CHN5O3 in Cc, -2.4% uniaxial deformation along [001] by r²SCAN+rVV10 (remark: doubtful) -> reciprocal of the direction-averaged inverse hole effective mass 4.094 m₀
URhGa in P-62m by r2SCAN (remark: doubtful) -> mean atomic volume 18.6 Å3/atom
CaInCl3 in R3m by QSGW -> calculated energy gap 6.73 eV
V2Cu in Fmmm, ε_biax = +2.4% in the (001) plane by MACE-MPA-0 (machine-learned potential) -> mean atomic volume 13.1 Å3/atom
C3S2 in Cmce, shear strain of +3% between the [100] and [010] directions by HSE06+D3 -> calculated energy gap 2.86 eV
PbZn3S3Te in R3m by r2SCAN -> mean atomic volume 24.3 Å3/atom
Si2C3 in C2/m, +2% uniaxial deformation along [100] by PBEsol+D3(BJ) -> reciprocal of the direction-averaged inverse hole effective mass 0.432 m₀, strain-induced change in total energy 5.063 meV per atom, axial stress under uniaxial loading (tensile positive) 8.064 GPa
C6H14N4O6 in P21/c, ε_biax = +4.5% in the (100) plane by LDA (remark: doubtful) -> reciprocal of the direction-averaged inverse hole effective mass 5.646 m₀
Sn3S2Se4 in P-3m1, P-3m1-type order, 17% pairs of dissimilar atoms by HSEsol -> calculated energy gap 1.34 eV
Ta6Bi2P in P-62m by r2SCAN -> density 15.07 g/cm³, average nearest-neighbour interatomic distance 2.659 angstrom, unit cell dimension a 7.543 angstrom, length of lattice vector c 3.431 angstrom, average first-shell bond length around the Ta site 2.848 angstrom
LaMnTiGe2 in I-4m2 by MACE-MPA-0 (machine-learned potential) (remark: without LO-TO splitting) -> highest phonon wavenumber at q = 0 (without LO–TO splitting) 246 cm-1
HfVPtS6 in Cm by rVV10 -> mean atomic volume 20.2 Å3/atom
PbCO3 in Pmmn by r²SCAN+rVV10 -> largest C–ligand distance in the first coordination shell 1.303 angstrom
Zr4Ti4CuAg3 in Cm, ε_biax = +1.5% in the (010) plane by PET-OMat-S (machine-learned potential) -> strain-induced change in total energy 3.029 meV per atom, mean biaxial stress (tension positive) 1.639 GPa
CuV2O6 in P-1, +1% uniaxial deformation along [001] by HSE06 -> net magnetization 0.11 Bohr magnetons per atom
delafossite PtCoO2 by PBEsol -> mean atomic volume 10.1 Å3/atom
chalcopyrite CuInS2, +1% uniaxial deformation along [100] by HSE06 -> calculated direct gap Eg,dir 1.196 eV; vs experimental value: unstrained CuInS2 (tetragonal, I-42d): band gap = 1.5 eV (direct)
C6H4F8N2O6 in P-1, at a pressure of 2 GPa by r²SCAN+rVV10 -> calculated energy gap 4.66 eV
Mn2Cr3GaS8 in R-3m by r2SCAN (remark: not the ground state) -> mean atomic volume 18.7 Å3/atom
CeCuHf2N4 in Cmcm by PBEsol -> D(E) averaged from about 0.4 eV below to about 0.4 eV above EF 0.920 states/eV per atom, spin polarization near EF 38.08 %, largest local spin magnetic moment μ_spin 0.353 Bohr magnetons
Fe3Ag5CoNi in Pm by PBEsol -> D(E) averaged from about 0.2 eV below to about 0.2 eV above EF 0.874 states/eV per atom, spin polarization near EF -68.12 %, largest local spin magnetic moment μ_spin 2.835 Bohr magnetons
ordered Sc0.5In0.25Al0.25N in P4mm by PET-OMat-S (machine-learned potential) -> frequency of the lowest Γ-point optical mode (negative values denote imaginary frequencies) -180.7 cm-1
S in I4/mmm by r2SCAN -> D(E) averaged from about 0.2 eV below to about 0.2 eV above EF 0.315 states/eV per atom, average vF 9.129 10⁵ m/s
B1 RbF, +2% uniaxial deformation along [001] by vdW-DF-C09 -> strain-induced change in total energy 1.694 meV per atom, axial stress under uniaxial loading (tensile positive) 1.280 GPa
Ca5Cd in C2/m by r2SCAN -> compression modulus 16 GPa
PdNi2Ag2In in P3m1 by RPA@r²SCAN (remark: doubtful: it includes the strain energy of another functional's geometry) -> E_form -0.01 eV per atom
C6H21AlN3P in Cc by PET-OMAD-S+D3(BJ) (machine-learned potential) (remark: without LO-TO splitting) -> highest phonon wavenumber at q = 0 (without LO–TO splitting) 3038 cm-1
BaPdSn2 in C2/c by PET-MAD-S 1.6 (machine-learned potential) -> mean atomic volume 28.0 Å3/atom
DySnO in P4/nmm by WC (remark: not the ground state) -> net magnetization 1.62 Bohr magnetons per atom
X2-Sc2SiO5 by LDA -> calculated direct gap Eg,dir 4.336 eV
ordered Cd0.5Zn0.5Te in Pmn21 by bond-order (force field) -> mean atomic volume 30.5 Å3/atom
ScRhNiSn in I-4m2, on the lattice of ScRhPtSn by PBEsol -> average vF 2.094 10⁵ m/s, largest local spin magnetic moment μ_spin 0.000 Bohr magnetons